[HISS] 4H-SiC [P6_3mc, No. 186], Pt(Si) defect, on the hexagonal site of Si, net spin 2 μB at charge 0 and 3 μB at charge -1 (remark: the spin is unsure; this method missed its lab check): transition level above valence band (0/-1) = 1.91 eV, transition level below conduction band (0/-1) = 1.77 eV
[r²SCAN-D4/SMD//B3LYP-D4] HF2⁻-mediated Ge–O cleavage of GeF3-OSiH3, a cluster model of oxidized SiGe, in aqueous solution, 3 further explicit waters, etchant at 1 mol/L, associative path (remark: this method missed its lab check; the change with temperature is unreliable): log10 of the Eyring rate per bond in s⁻¹ (80 °C, 1 mol/L of etchant) = 5.6
[r²SCAN with HSE06 band edges] ZnInGaO4 [R3m], interstitial Au, in the growth that favours it most, with chemical potentials relative to the elements of 0 eV for Au (remark: a lower state may be missing; the guest may have taken a host atom's site; an unsure finite-size correction; not checked against measurements): formation energy with Fermi level at valence band top (charge +3) = -0.28 eV
[r²SCAN-D4//ωB97X-D3(BJ)] gaseous SiFI3, name: fluorotriiodosilane: adiabatic ionization energy = 9.24 eV
[CCSD(T)//ωB97X-D3(BJ)] gaseous SeO2(OH)2, name: dihydroxodioxoselenium (remark: not checked against measurements): vertical ionization energy = 12.15 eV, adiabatic ionization energy = 11.40 eV, vertical electron affinity = 0.18 eV, adiabatic electron affinity = 1.63 eV, anion vertical detachment energy = 3.58 eV
[r²SCAN+rVV10] SiMe3(NMe2) adsorbed on hydroxylated wurtzite ZnO(10-10), with 3.0 terminal OH, 3.0 bridging OH and 3.0 H2O per nm², coverage 0.75 per nm², intact (remark: not checked against measurements): adsorption energy (negative if bound) = -0.77 eV
[rev-vdW-DF2] inward diffusion of H at the Rh(110) surface, 1.6 H atoms/nm², from its most stable site on the surface to that up to 2.15 Å deep: overall barrier (without zero-point energy) = 0.75 eV, zero-point correction to the barrier = 0.01 eV, rate prefactor (300 °C) = 5.3e+12 s⁻¹
[PBE0-D3(BJ)//ωB97X-D3(BJ)] the gas-phase dissociative ionization e⁻ + SeH(NMe2) → Se(NMe2) + H⁺ + 2 e⁻ (remark: not checked against measurements): thermochemical threshold energy at 0 K = 16.24 eV
[HSE06] interstitial H near the interface of pseudomorphic Si on Si0.75Ge0.25(001), 1.3 Å into the Si from interface 1, bonded to 2 Si at charge +1, bonded to 1 Si at charge -1, Fermi level at the VBM of Si0.75Ge0.25, against H2 molecules (remark: one site in one model; not checked against measurements): formation energy (charge +1) = 1.01 eV, formation energy (charge 0) = 1.71 eV, formation energy (charge -1) = 2.18 eV
[r²SCAN with spin–orbit coupling + Boltzmann transport with a constant mean free path] MgAg2Cd [Fm-3m], r2SCAN structure (remark: the same calculation in r2SCAN missed its lab check): apparent carrier density from the size of the mean Hall coefficient at 295 K = 10.4 ×10²² cm⁻³, Hall mobility at 295 K per nm of mean free path = 0.637 cm²/(V s)
[optB86b-vdW] 5-layer MoSe2 slab with the stacking sequence AbA-BcB-CaC-AbA-BcB, sites lettered from the bottom, anions in capitals (remark: not checked against measurements): valence band maximum relative to the vacuum above = -5.267 eV, conduction band minimum relative to the vacuum above = -4.374 eV
[PBE0-D3(BJ)//ωB97X-D3(BJ)] NH2⁻ formation from YBr2(NH2) by gas-phase DEA with loss of neutral YBr2 (remark: not checked against measurements): thermochemical threshold energy at 0 K = 3.70 eV